Computed values

Formula; Case; Functional; Remark; Result
amorphous In-Ga-Zn oxide (In:Ga:Zn = 1:3:6); "Zn atom (bonded to 4 O; 3.87 Å from the defect) at an O vacancy (charge 0; the missing O was bonded to 1 In, 2 Ga and 1 Zn; nearest metals Ga at 1.7 Å, Ga at 1.7 Å, Zn at 1.8 Å, In at 2.7 Å and Ga at 3.2 Å)"; r2SCAN meta-GGA; "such values missed their lab check; a learned potential made the glass"; "⁶⁷Zn C_Q 22.9 MHz; asymmetry parameter η of the electric field gradient tensor 0.57"
amorphous In-Zn oxide (In:Zn = 1:2); "Zn atom (bonded to 5 O; to 4 O without the defect; 3.62 Å from the defect) at an O vacancy (charge 0; the missing O was bonded to 2 In and 3 Zn; nearest metals Zn at 2.0 Å, In at 2.0 Å, Zn at 2.1 Å, In at 2.2 Å and Zn at 2.5 Å)"; HSE06 on r²SCAN geometries; "such values missed their lab check; a learned potential made the glass; it may ionize in a larger cell"; ⁶⁷Zn C_Q -11.9 MHz
low-density a-InGaZnO4 (ρ = 5.24 g/cm³); "Zn atom (bonded to 4 O; 2.70 Å from the defect) (the higher in coupling of 2 such) at interstitial H (charge +1; as a hydroxyl; nearest metals Zn at 2.7 Å, Zn at 2.7 Å, Zn at 2.7 Å, Zn at 3.5 Å and In at 3.8 Å)"; r2SCAN meta-GGA; "such values missed their lab check; a learned potential made the glass"; "⁶⁷Zn C_Q 38.3 MHz; asymmetry parameter η of the electric field gradient tensor 0.43"
amorphous gallium zinc oxide with an atomic Ga:Zn ratio of 5:1; "Zn atom (bonded to 4 O; to 5 O without the defect; 2.74 Å from the defect) at an O vacancy holding one H (charge -1; as H on metal; the missing O was bonded to 3 Ga; nearest metals Ga at 1.3 Å, Ga at 2.0 Å, Ga at 2.4 Å, Ga at 3.0 Å and Ga at 3.5 Å)"; HSE06 on r²SCAN geometries; "such values missed their lab check; a learned potential made the glass; metals trap two of the electrons, and in HSE06 such forms are almost never as stable as charge +1"; ⁶⁷Zn C_Q -25.9 MHz
amorphous In-Ga-Zn-O (In:Ga:Zn = 1:1:2); "Zn atom (bonded to 4 O; 3.83 Å from the defect) at interstitial H (charge -1; as a hydroxyl; nearest metals Zn at 2.3 Å, In at 2.5 Å, In at 2.8 Å, Zn at 2.8 Å and Ga at 3.1 Å)"; HSE06 on r²SCAN geometries; "such values missed their lab check; a learned potential made the glass; it may ionize in a larger cell; metals trap two of the electrons, and in HSE06 such forms are almost never as stable as charge +1; includes a lasting rearrangement of the glass"; ⁶⁷Zn C_Q 23.5 MHz
amorphous indium zinc oxide with an atomic In:Zn ratio of 1:5; "Zn atom (bonded to 4 O; 3.56 Å from the defect) at an O vacancy (charge +2; the missing O was bonded to 4 Zn; nearest metals Zn at 1.9 Å, Zn at 2.3 Å, Zn at 2.3 Å, Zn at 2.6 Å and Zn at 3.1 Å)"; LAK on r²SCAN geometries; "such values missed their lab check; a learned potential made the glass"; ⁶⁷Zn C_Q -16.8 MHz
amorphous In-Ga-Zn oxide (In:Ga:Zn = 4:1:1); "Zn atom (bonded to 5 O; 2.33 Å from the defect) at interstitial H (charge +1; as a hydroxyl; nearest metals Zn at 2.3 Å, In at 2.6 Å, Ga at 2.7 Å, In at 2.7 Å and In at 2.9 Å)"; HSE06 on r²SCAN geometries; "such values missed their lab check; a learned potential made the glass; includes a lasting rearrangement of the glass"; ⁶⁷Zn C_Q 9.4 MHz
amorphous In-Ga-Zn oxide (In:Ga:Zn = 2:1:2); "Zn atom (bonded to 4 O; 3.75 Å from the defect) at an O vacancy (charge +2; the missing O was bonded to 2 Ga and 1 Zn; nearest metals Zn at 2.1 Å, Ga at 2.3 Å, Ga at 2.8 Å, Zn at 3.1 Å and In at 3.1 Å)"; LAK on r²SCAN geometries; "such values missed their lab check; a learned potential made the glass"; ⁶⁷Zn C_Q -20.9 MHz